DFT results

Sr7CaPd2O12 (space group R32, no. 155) | r²SCAN (remark: signs depend on the cell's orientation) | SHG tensor component d11: 0.57 pm/V